| crystal | space group | case | functional | remark | result |
|---|---|---|---|---|---|
| α-Al2O3 | - | N substitutional on O complexed with a Zn substitutional on Al, ground-state structure at each charge state q | HSE06 | the pair may not be bound; not checked against measurements | change in formation energy at a hydrostatic volume change of -1.5% (charge -2, Fermi level at the valence band top) 248 meV; change in formation energy at a hydrostatic volume change of +1.5% (charge -2, Fermi level at the valence band top) -246 meV; change in formation energy at -2% biaxial strain in the (001) plane (charge -2, Fermi level at the valence band top) 446 meV; change in formation energy at +2% biaxial strain in the (001) plane (charge -2, Fermi level at the valence band top) -874 meV; change in formation energy at -1% strain under uniaxial stress along [100] in the most favourable orientation (charge -2, Fermi level at the valence band top) 66 meV; change in formation energy at +1% strain under uniaxial stress along [100] in the most favourable orientation (charge -2, Fermi level at the valence band top) -167 meV |
| GaN | - | B substitutional on Ga complexed with an In substitutional on Ga, ground-state structure at each charge state q | HSE06 | not checked against measurements | change in formation energy at a hydrostatic volume change of -1.5% (charge 0) -122 meV; change in formation energy at a hydrostatic volume change of +1.5% (charge 0) 116 meV; change in formation energy at -2% biaxial strain in the (001) plane (charge 0) -250 meV; change in formation energy at +2% biaxial strain in the (001) plane (charge 0) 211 meV; change in formation energy at -1% strain under uniaxial stress along [100] in the most favourable orientation (charge 0) -46 meV; change in formation energy at +1% strain under uniaxial stress along [100] in the most favourable orientation (charge 0) 28 meV |
| GaAs | - | vanadium substitutional on Ga, ground-state structure at each charge state q | HSE06 | - | change in formation energy at a hydrostatic volume change of -1.5% (charge 0) 15 meV; change in formation energy at a hydrostatic volume change of +1.5% (charge 0) -14 meV; change in formation energy at -2% biaxial strain in the (001) plane in the most favourable orientation (charge 0) 11 meV; change in formation energy at +2% biaxial strain in the (001) plane in the most favourable orientation (charge 0) -30 meV; change in formation energy at -1% strain under uniaxial stress along [110] in the most favourable orientation (charge 0) 4 meV; change in formation energy at +1% strain under uniaxial stress along [110] in the most favourable orientation (charge 0) -7 meV |
| quartz (SiO2) | #154 | Zr substitutional on Si complexed with the Na interstitial, ground-state structure at each charge state q | HSE06 | not checked against measurements | change in formation energy at a hydrostatic volume change of -1.5% (charge +1, Fermi level at the valence band top) 112 meV; change in formation energy at a hydrostatic volume change of +1.5% (charge +1, Fermi level at the valence band top) -97 meV; change in formation energy at -2% biaxial strain in the (001) plane (charge +1, Fermi level at the valence band top) 351 meV; change in formation energy at +2% biaxial strain in the (001) plane (charge +1, Fermi level at the valence band top) -263 meV; change in formation energy at -1% strain under uniaxial stress along [100] in the most favourable orientation (charge +1, Fermi level at the valence band top) 18 meV; change in formation energy at +1% strain under uniaxial stress along [100] in the most favourable orientation (charge +1, Fermi level at the valence band top) -119 meV |
| monoclinic HfO2 | - | S substitutional on O complexed with a Sc substitutional on Hf, ground-state structure at each charge state q | HSE06 | not checked against measurements | change in formation energy at a hydrostatic volume change of -1.5% (charge -1, Fermi level at the valence band top) 100 meV; change in formation energy at a hydrostatic volume change of +1.5% (charge -1, Fermi level at the valence band top) -122 meV; change in formation energy at -2% biaxial strain in the (001) plane (charge -1, Fermi level at the valence band top) 633 meV; change in formation energy at +2% biaxial strain in the (001) plane (charge -1, Fermi level at the valence band top) -551 meV; change in formation energy at -1% strain under uniaxial stress along [100] (charge -1, Fermi level at the valence band top) 51 meV; change in formation energy at +1% strain under uniaxial stress along [100] (charge -1, Fermi level at the valence band top) -58 meV |